Computed values

With DFT (LDA), we obtain for a Bi dopant on a S site (site 2 of 10) in InZn3AgS5 (P1) (substitution level 1/20) (remark: doubtful: it includes the strain energy of another functional's geometry) a substitution energy E_sub of 3.78 eV.

Calculations on the Cu2MgSiS2Se2 (1 1 0) surface (Fmm2) (slab thickness = 5.5 Å) with DFT-HSE06 yield an ionization potential (IP) of 6.55 eV.

With HISS, we obtain for LaAg3Al2 (P6/mmm) a DOS within ~0.4 eV of EF of 0.436 states/eV per atom.

With DFT-HSE06, we obtain for Zn substituting for Hg (next to 1 S and 3 Se) in Hg3SSe2 (Cm) (1 in 18) a substitution energy E_sub of -1.11 eV.

Calculations on Ag substituting for Ti in B2 TiCo (Pm-3m) (1 in 16) with DFT-PBEsol yield a DOS within ~0.4 eV of EF of 1.041 states/eV per atom, an electron spin polarization in an energy window around EF of 9.63 %, a net spin magnetisation per cell of 7.319 Bohr magnetons and a maximum spin magnetic moment on a single atom of 0.693 Bohr magnetons.

With PET-OMat-S (machine-learned potential), we obtain for a Mg dopant on a Ti site in Pt7Ti (C2/m) (substitution level 1/4) a substitution energy E_sub of 1.11 eV.

Calculations on the GaZnTiHf (1 0 0) surface (I-4m2) (slab thickness = 4.1 Å) with DFT (LDA) yield a DOS within ~0.2 eV of EF of 1.965 states/eV per atom.

With PET-OMat-S (machine-learned potential), we obtain for a neutral Ti vacancy in TiTaW2 (P4mm) (32-atom cell, from the pure elements) a defect formation energy of 3.51 eV.

Calculations on Ga substituting for Cd (site 4 of 4) in Cd4HgSeTe4 (P1) (1 in 12) with r2SCAN+D4+SOC yield a substitution energy E_sub of 1.09 eV.

Calculations on a Nb dopant on an In site in thortveitite-type indium germanate (substitution level 1/6) with r2SCAN+D3(BJ) yield a substitution energy E_sub of -0.58 eV.

With EV93, we obtain for the (100) surface of BaCu2P2 (P4/nmm) (4.2 Å film) a workfunction of 2.74 eV.

With DFT-PBEsol, we obtain for Ru3HfBa4O12 (R-3m) a V/N of 13.6 Å³/atom.

With DFT-PBEsol, we obtain for the Ga2In3As2Sb3 (11-20) surface (R3m) (slab thickness = 4.4 Å) a surface energy σ of 0.41 J/m^2.

With DFT-PBEsol, we obtain for SiCN2 (Pmn2_1) a formation energy per atom of -0.14 eV/atom.

Calculations on a two-dimensional crystal of PtSnS2Se2 (C2/m) (thickness 1 layer) with rev-vdW-DF2 (remark: doubtful) yield an ionization potential (IP) of 5.76 eV.

With DFT (LDA), we obtain for a Lu dopant on a Sc site in AgNi2Sc (P4/mmm) (doped with 12.5% lutetium) (remark: doubtful: differences from other cells or methods may come from unequal k-meshes, smearings or other settings) a DOS within ~0.4 eV of EF of 0.407 states/eV per atom.

Calculations on NiCo4 (Immm) with PET-OMat-S (machine-learned potential) yield a G_Hill of 95.76 GPa, a Young's modulus (Voigt–Reuss–Hill average) of 241.9 GPa, a VRH Poisson's ratio of 0.263, a longitudinal wave velocity of the polycrystalline aggregate of 5.747 km/s, a vt (polycrystal) of 3.258 km/s and a θD from elastic constants of 487.4 K.

Calculations on a Sn dopant on a Sb site in Tl2LiSbCl6 (C2/m) (substitution level 1/4) with RS-DDH yield a calculated widest band gap in the vicinity of the Fermi level of 1.876 eV, a calculated energy gap between occupied and unoccupied states of 1.726 eV, a net spin magnetisation per cell of 1 Bohr magnetons and a maximum spin magnetic moment on a single atom of 0.365 Bohr magnetons.

Calculations on the L21 AlCo2Nb (1 1 0) surface (slab thickness = 8.3 Å) with DFT-HSE06 yield a calculated band gap of 0.00 eV.

Calculations on a neutral missing Zr atom (next to 4 C and 2 N) in NbZrCN (Pmm2) (32-site supercell, all Δμ = 0 relative to the elemental phases) with DFT-HSE06 (remark: doubtful: it includes the strain energy of another functional's geometry) yield a defect formation energy of 5.52 eV.

With DFT-HSE06, we obtain for the GaIrSc (10-10) surface (P-62m) (slab thickness = 18.2 Å) a DOS within ~0.2 eV of EF of 0.476 states/eV per atom.

With DFT-HSE06, we obtain for the ordered Cd0.8Hg0.2Se (1 0 0) surface (I-4m2) (slab thickness = 6.5 Å) an electron affinity χ of 4.02 eV.

With SCAN+rVV10, we obtain for the zirconium disilicide (1 0 0) surface (Cmcm) (slab thickness = 7.3 Å) a DOS within ~0.2 eV of EF of 0.680 states/eV per atom.

With LAK, we obtain for CdNaSbS3 (C2/c) a calculated band gap of 2.35 eV.

With DFT-HSE06, we obtain for CuGe2As3 (Cc) a calculated band gap of 0.16 eV.

Calculations on Nb3TaY2Ge4 (C222) with SOGGA yield a DOS within ~0.4 eV of EF of 0.341 states/eV per atom.

With BEEF-vdW, we obtain for the ZnCo2V2 (1 0 1) surface (P4/mbm) (slab thickness = 9.9 Å) a workfunction of 4.19 eV.

Calculations on the In3Pd2Hf3 (10-10) surface (P-62m) (slab thickness = 6.4 Å) with DFT-r2SCAN yield a surface energy σ of 1.77 J/m^2.

Calculations on HfScMn4Al8 (P4/mmm) with DFT-PBEsol yield a DOS within ~0.4 eV of EF of 0.694 states/eV per atom, an electron spin polarization in an energy window around EF of 7.36 %, a maximum spin magnetic moment on a single atom of 2.058 Bohr magnetons, a MCA energy (positive for easy-axis anisotropy) of 0.013 meV atom⁻¹, a K_MCA (> 0 for an easy axis) of 0.142 MJ/m³ and a local orbital moment on the most magnetic species of 0.035 Bohr magnetons.

Calculations on Pd12Rh2Co (C2/m) with DFT-HSE06 (remark: doubtful: the cells may be in different spin or electronic states, so their differences needn't come from the stated change) yield a magnetic moment per atom of 0.66 μB per atom.

Calculations on Al8NiCo3Ru4 (I4/mmm) with PET-OMat-S (machine-learned potential) yield a K0 of 184 GPa.

Calculations on the Zn2CuY3 (1 0 1) surface (P4/mmm) (slab thickness = 9.9 Å) with HISS yield a DOS within ~0.2 eV of EF of 0.639 states/eV per atom.